Simulation summary

At the DFT-r2SCAN level, BaP10 [Cmc21] (remark: signs depend on the cell's orientation) shows an ionic contribution to the electro-optic coefficient r33 of 0.03 pm/V, an ionic contribution to the electro-optic coefficient r42 of 0.12 pm/V, an ionic contribution to the electro-optic coefficient r13 of -0.21 pm/V, an ionic contribution to the electro-optic coefficient r23 of -0.72 pm/V and an ionic contribution to the electro-optic coefficient r51 of 0.41 pm/V.